nickel diselenide (NiSe2) (P63mc, #186) was studied in DFT-LDA, where its elastic stiffness coefficient c33 equals 78.95 GPa, its elastic stiffness coefficient c44 equals 4.20 GPa and its Hill-averaged Poisson ratio equals 0.383.
Within HSE06+D3(BJ), C28H14O6 (P21/c) is found to have a conduction-band effective mass of 2.52 m0.
intermetallic Co2NiPt2 (R3m, #160) was studied in EAM (force field), where its lowest Γ-point phonon frequency excluding acoustic modes (imaginary reported as negative) equals 118.1 1/cm.
Within r2SCAN meta-GGA, zirconium molybdenum germanide (Zr2MoGe6) (C222, #21) is found to have a bulk modulus of 135 GPa.
Within MS0, Fe2P2N3Br3 (P1) (remark: doubtful) is found to have a reciprocal of the direction-averaged inverse hole effective mass of 3.062 m0.
Within PBEsol+DMFT, Co3Ni3GeSi5 (Pmm2) is found to have a largest persistent d-electron local moment in the paramagnet of 0.311 μB, a largest unscreened (instantaneous) d-shell local moment of 1.359 μB and a ratio of the quasiparticle effective mass to the band mass of 1.560.
Within MACE-MPA-0 (machine-learned potential), magnesium indium manganese chloride (MgInMnCl6) (P312, #149) is found to have a ΔEf of -1.38 eV atom⁻¹.
Zn7S2Se2Te3 (R3m) was studied in r2SCAN meta-GGA, where its reciprocal of the direction-averaged inverse hole effective mass equals 0.321 m0.
Within MACE-MPA-0 (machine-learned potential), intermetallic Ti3Co8Al (P3m1, #156) is found to have a Hill-averaged shear modulus GH of 56.54 GPa, an E_Hill of 153.7 GPa, an elastic stiffness coefficient c11 of 290.9 GPa, an elastic stiffness coefficient c12 of 148.8 GPa, an elastic stiffness coefficient c13 of 123.1 GPa and an elastic stiffness coefficient c33 of 271.6 GPa.
Fe4MnRuPt4Ni2 (P4mm, #99) was studied in GGA-PBEsol, where its calculated Eg equals 0.00 eV.
Within PBEsol+DMFT, iron indium nitride (Fe7InN2) (P4/mmm, #123) is found to have a largest persistent d-electron local moment in the paramagnet of 2.591 μB and a largest unscreened (instantaneous) d-shell local moment of 2.816 μB.
Cu2HgSiSeS2Te (Cm) was studied in r2SCAN meta-GGA, where its calculated smallest direct gap equals 0.558 eV.
intermetallic Ti3Co2Cu (P4/mmm, #123) was studied in r2SCAN meta-GGA, where its lattice parameter along the a axis equals 2.969 Å, its lattice parameter c equals 9.048 Å, its density equals 6.766 g/cm^3, its average nearest-neighbor distance equals 2.571 Å, its minimum first-shell coordination distance d_min of Co equals 2.553 Å and its d_max from Co to its first coordination shell equals 2.564 Å.
Within r2SCAN meta-GGA, Ti5W4 (I4/mmm) is found to have a volume per atom of 16.4 Å3/atom.
Within PBEsol+DMFT, YRu3Ni2 (P6/mmm) is found to have a largest persistent d-electron local moment in the paramagnet of 0.182 μB, a largest unscreened (instantaneous) d-shell local moment of 1.565 μB and a ratio of the quasiparticle effective mass to the band mass of 1.320.
Within HSE06+BSE, beryllium manganese sulfide (BeMnS2) (I-42d, #122) (under 4.5 GPa) is found to have a binding energy E_bind of the lowest momentum-direct exciton of 0.403 eV, a spectral position of the lowest-energy bright exciton of 3.435 eV, an absorption edge at α = 10 μm⁻¹ of 3.318 eV, a reflectivity R(λ = 589 nm) of 18.66 % and a refractive index n (λ = 589 nm) of 2.521.